formula; symmetry; system; theory; remark; result
Sc2CuC2; C2/m; -; HSE06; -; DOS within ~0.2 eV of E_F 0.146 states/eV per atom
NbV3Rh12; #229; -; PET-MAD-S 1.6 (machine-learned potential); -; bulk elastic modulus 238 GPa
La3Zn2Hg4; C2/m; on the lattice of La3Zn2In4; PBEsol; -; theoretical band gap E_g 0.00 eV
CsCN; #160; -; HSE06; -; average volume per atom 26.2 Å³/atom
Ni3AgIn4; #229; -; r2SCAN; -; "lattice parameter along the a axis 6.390 Å; theoretical density 9.460 g/cm³; ⟨d_NN⟩ 2.767 Å"
Pt6In8Si; #148; -; PET-MAD-S 1.6 (machine-learned potential); -; "VRH shear modulus G 40.46 GPa; aggregate Young's modulus Y (VRH) 108.5 GPa; C11 163.7 GPa; C12 90.06 GPa; C13 88.25 GPa; C33 158.3 GPa"
MgCePd2P2; #164; -; HSE06; -; theoretical band gap E_g 0.54 eV
HgCuBrI; #156; -; PBEsol; -; average volume per atom 30.7 Å³/atom
ScAl6GaN8; P3m1; +1.2% uniaxial strain along [0001]; r2SCAN; -; average transverse strain -0.253 %
Ba6ZrO8; #225; applied [110]–[001] shear of +2.25%; PBEsol; -; "E_strain 1.281 meV per atom; shearing stress 0.907 GPa"
MnNbS4; #10; -; r2SCAN+D3(BJ); -; total magnetic moment per atom 0.62 μB/atom
MnFe4Al3; #123; -; HSE06; doubtful: it relaxed to a cell whose proportions differ from the given one's by over 8%; average volume per atom 13.8 Å³/atom